At the PET-OMAD-S+D3(BJ) (machine-learned potential) level, Mg3Hg3Se4Te2 (P3m1) shows a bulk elastic modulus of 47 GPa.
According to PET-OMAD-S (machine-learned potential), an atomically thin sheet of ZnCl2 (strained +0.75% along both in-plane axes) (remark: without LO-TO splitting) has a maximum zone-center phonon frequency (no LO-TO splitting) of 263 cm^-1.
At the PET-OMat-S (machine-learned potential) level, Mo2Ta2ZrC5 (C2/m, monoclinic) (+1% (100) biaxial strain) shows an E_strain of 3.970 meV atom⁻¹ and an average in-plane stress (tensile positive) of 5.498 GPa.
According to RPA@r2SCAN, PdCoAs (F-43m, cubic) has an E − E(P4/nmm) of 215.9 meV atom⁻¹.
According to HSE, Pb3SnSeTe2S (Pmm2) (+0.8% biaxial strain in the (001) plane) has a calculated band-gap energy of 0.49 eV.
At the HSE level, SnTi3 (Pm-3m, cubic) (+1.2% (110) biaxial strain) shows a calculated band-gap energy of 0.00 eV.
At the LDA level, URuGa5 (P4/mmm) (remark: not the ground state; doubtful) shows a maximum spin magnetic moment on a single atom of 0.712 Bohr magnetons.
According to HSE, GaSrSiH (P3m1, trigonal) (-1.2% (10-10) biaxial strain) has a CBM effective mass of 0.27 mₑ.
According to r²SCAN, Cd2Mg2S3Se (Pmm2, orthorhombic) has an E_f of -1.19 eV per atom.
According to r2SCANh, AlNaSiO4 (I-4, tetragonal) (I-4 ordering, 33% unlike pairs) (remark: doubtful: it includes the strain energy of another functional's geometry) has a total energy with respect to the I-4 configuration with 100% unlike-atom pairs of 93.53 meV atom⁻¹.
At the r²SCAN level, IrCsF6 (R-3m, rhombohedral) shows a net magnetic moment μ of 0.25 μ_B/atom.
At the LDA level, Ni3InSn3 (Cm) shows a DOS near EF (about ±0.2 eV) of 0.484 states/eV per atom.
At the LDA level, alpha-CF4 (C2/c, monoclinic) (remark: doubtful: it includes the strain energy of another functional's geometry) shows an E_f of -2.03 eV per atom.
According to r²SCAN, SnFeRuZr (F-43m, cubic) has a Voigt–Reuss–Hill shear modulus of 110.1 GPa, a VRH Young's modulus of 278.1 GPa, a c11 of 342.1 GPa, a c12 of 122.4 GPa and a c44 of 110.2 GPa.
According to r²SCAN, Mn2Li5Ga (Pbam) has a volume per atom of 16.6 Å³ per atom.
According to LDA, CoW4Ta5 (P4/mmm, tetragonal) has a DOS near EF (about ±0.2 eV) of 0.676 states/eV per atom.
According to PBEsol+SOC, Mn2Ti2CSi2 (I4/mmm) (on the lattice of Mn2Zr2CSi2) has a DOS near EF (about ±0.2 eV) of 0.780 states/eV per atom, a maximum spin magnetic moment on a single atom of 1.091 Bohr magnetons and a largest orbital moment magnitude on any atom of 0.014 Bohr magnetons.
According to B3LYP, Be2Mg3Se2Te3 (R3m) (+1% biaxial strain in the (0001) plane) has a calculated smallest valence-to-conduction band gap at the same k-point of 2.793 eV.
At the BEEF-vdW level, InCu3 (Pmmn, orthorhombic) shows a calculated band-gap energy of 0.00 eV.
At the r2SCAN-L level, Al2PdFe (P4/mmm, tetragonal) (in the unit cell of FeNiAl2) shows a DOS near EF (about ±0.2 eV) of 0.217 states/eV per atom and an average electron speed at the Fermi level of 6.051 10⁵ m/s.
According to HSE, Ag2LiPd4 (Immm, orthorhombic) has a calculated band-gap energy of 0.00 eV.
According to r²SCAN, In2YNaBr6 (R3, rhombohedral) (remark: without LO-TO splitting) has a maximum zone-center phonon frequency (no LO-TO splitting) of 188 cm^-1.
According to r²SCAN, YFe2Al2 (I4/mmm) (no spin) has a volume per atom of 16.0 Å³ per atom.
According to GGA-PBEsol, NaScAs2O7 (C2) (+2% biaxial strain in the (001) plane) has a volume per atom of 13.5 Å³ per atom.